Calculated properties

Task: estimate the ωB97M-V//ωB97X-D3(BJ) result for the gas-phase dissociative ionization e⁻ + IrFCl → IrF⁺ + Cl + 2 e⁻ (remark: not checked against measurements).
Answer: thermochemical threshold energy at 0 K 13.40 eV

Task: estimate the B2GP-PLYP-D3(BJ)//ωB97X-D3(BJ) result for the gas-phase electron-impact dissociative ionization CHBrI2 + e⁻ → I⁺ + CHBrI + 2e⁻ (remark: this method's mean absolute error is over its lab check's limit).
Answer: thermochemical threshold energy at 0 K 12.20 eV